adatom of iridium on the (011)-oriented surface of MnP-type IrSi terminated by silicon atoms, ideal bulk truncation, energetically most favorable termination by DFT-r2SCAN (remark: this method missed its lab check on pure metals' adatoms; the perfect crystal would probably distort at 0 K; uses lower magnetic states in which it wasn't relaxed; the crystal distorts easily, so it may depend on the cell; may not be converged with the cell's size) -> E_f + Em, diffusion ⊥ [100], stoichiometric, 300 °C 2.54 eV